Simulation summary

With r2SCAN+rVV10, we obtain for the reaction Zn-O + HCl → Zn-Cl + H-O of one molecule with one Zn-O bond in Zn2SiO4 with an amorphous structure (at one 2.04 Å bond picked for a low transition state, with the attacked Zn bonded to 5 O, and the leaving O to 1 Si and 2 Zn at angles of 104° and 125° to the bond, in the product) (remark: a learned potential made the glass; other bonds change too; the molecule falls apart with no barrier) a r(Zn_attacked–O_leaving) of 2.57 Å, a separation between the Zn under attack and the incoming molecule's Cl of 2.52 Å, a distance between the attacking molecule's chlorine and the transferring hydrogen of 2.02 Å and a distance between the leaving O and the transferred H of 0.99 Å.